1. Ba2Mg3Pt2 (C2/m), (110) surface, 8.0 Å film: PBEsol surface energy per unit area 0.83 J/m²
2. NbTi5C6 (No. 12), (010)-oriented surface, 4.6 Å thick: PET-OMat-S (machine-learned potential) surface energy per unit area 3.44 J/m²
3. W2RuIr4Cu (No. 156), (11-20)-oriented surface, 5.5 Å thick: HSE06 (remark: doubtful: it includes the strain energy of another functional's geometry) surface energy per unit area 3.22 J/m²
4. PbSn2S2Se (No. 36), (100)-oriented surface, 11.3 Å thick: HSE06 (remark: doubtful: it includes the strain energy of another functional's geometry) surface energy per unit area 0.05 J/m²
5. PtSbTe (No. 198), (001)-oriented surface, 9.8 Å thick: PBEsol surface energy per unit area 0.51 J/m²
6. Y5CuIn4 (No. 123), (110)-oriented surface, 7.4 Å thick: vdW-DF2 (remark: doubtful: it includes the strain energy of another functional's geometry) surface energy per unit area 0.72 J/m²
7. AgHS (Ama2), (110) surface, 6.5 Å film: PBEsol surface energy per unit area 0.13 J/m²
8. lanthanum diselenide (LaSe2) (No. 14), (001)-oriented surface, 12.6 Å thick: r2SCAN surface energy per unit area 0.73 J/m²